Computed values

YNbSn (P4/nmm)
functional: DFT-r2SCAN
density of states within about 0.4 eV of the Fermi level: 0.762 states/eV per atom

β-HgS (F-43m), Ag substituting for Hg, 1 in 27
functional: DFT-HSE06
remark: doubtful
net spin moment of the cell: 1 μB